First-principles data

SiF2 leaving HF2Si-SiF3; MP2 (PySCF); barrier height 1.970 eV; energy of reaction 1.054 eV
Mo Σ5(310) grain boundary co-doped with one C atom in each of voids 1 and 2 and one O atom in place of Mo at the compressed site; r2SCAN (CP2K, on a learned potential's structure); resistance-area product 1.540 fΩ m²
O on the Au(111)-supported Pt monolayer with an interlayer of Ir (slab strained by -4.8%); the mean of r2SCAN and BEEF-vdW; oxygen adsorption energy (θ = 1/4 ML) -1.18 eV; ΔE_ads(O, 1/4 → 1/2 ML) -0.668 eV; differential O chemisorption energy (1/2 → 1 ML) 0.39 eV; out-of-plane O vibration frequency at 1/4 monolayer 466 cm-1; energy of surface–subsurface layer interchange in the presence of chemisorbed O -0.39 eV atom⁻¹
CF2 leaving (HO)(H3C)(H3SiO)Si-CF3; MP2 (PySCF); barrier height 1.469 eV; energy of reaction 0.677 eV
Si migration along O-Si⁴⁺-O at the Si(001)/SiO2 interface under +0.7% strain (model A, around site 29, Si-O-Si angles 148° and 165°); PET-MAD (a learned potential); net energy change on hopping 1.37 eV; E_m 1.67 eV
Ga for Si in the film (site 7, with 7 Ti and 1 Si as neighbours) at a contact of amorphous Ti0.50Si0.50 on Si, sample 15; HSE06 + spin-orbit coupling; E_seg relative to the bulk -1.03 eV; ΔΦ_Bn -0.037 eV
2-fold supercell of the Σ11(113) grain boundary in copper with the atom at the most spacious site replaced by sulfur and the atom at the most crowded site removed; PET-MAD (a learned potential); average segregation energy per defect -0.247 eV; GB excess volume 1.24 angstrom
oxygen adsorbed on Pt(111) after dosing 300 L O2 at 250 K; kinetic Monte Carlo on r2SCAN (VASP); θ_O 0.21 ML
In for Si in plane 3 (site 1, with 4 Si as neighbours) at a contact of amorphous Ti0.33Si0.67 on Si, sample 4; PET-MAD (a learned potential, unrelaxed); E_seg relative to the bulk 0.31 eV
Mo Σ3(111) grain boundary with S substituted at the tight site; r2SCAN (our DFT code, relaxing); average segregation energy per defect -2.66 eV; GB excess volume 0.941 angstrom; resistance-area product 1.275 fΩ m²
a (10-11) grain boundary in Ru with its roomy atom taken out, in a 3-fold cell; PET-MAD (a learned potential); average segregation energy per defect 0.0975 eV; grain boundary energy per unit area 1.35 J/m^2; GB excess volume 0.377 angstrom
H3Si–OH bond insertion by AlH; CCSD(T) (PySCF, jul-cc-pV(D+d)Z); complex binding energy 33.31 kJ/mol; insertion barrier ΔE‡ 16.25 kJ/mol; net energy change from reactants to products -162.88 kJ/mol
Ga hop CH2 (O site) → Si⁴⁺ → CH2 (O site) at SiO2/Si(110) (model A, around site 42, Si-O-Si = 164° and 121°, ε = -1.2%); PET-MAD (a learned potential); net energy change on hopping 0.505 eV; E_m 1.14 eV
carbon jump from O-site NH via Si⁴⁺ to O, around site 17 (Si-O-Si bond angles 135° and 117°) in model A of the Si(110)/SiO2 interface strained by -2.0%; PET-MAD (a learned potential); formation energy referenced to the atom in crystalline Si 3.31 eV; net energy change on hopping 2.03 eV
(10-13) GB in Ru with O, C and O interstitials at sites 1, 2 and 3 respectively; r2SCAN (our DFT code, on a learned potential's structure); resistance-area product 0.9995 fΩ m²
arsenic jump along the Si²⁺–O–Si⁴⁺ bridge at a rough interface between Si(001) and SiO2 (across 27, Si–O–Si angle of 160°); PET-MAD (a learned potential); formation energy referenced to the atom in crystalline Si 3.82 eV; E_m 0.833 eV